First-principles data

Within HSE06, Al$_3$GaP$_4$ (P3m1) is found to have a formation energy of -0.68 eV/atom.
ScHfZrN3 (Imm2) was studied in r2SCAN, where its mass density equals 8.47 g/cm3, its formation energy with respect to competing phases equals 13 meV atom⁻¹, its E$_{coh}$ equals 7.13 eV/atom and its N(E$_F$) equals 0.25 per eV per atom.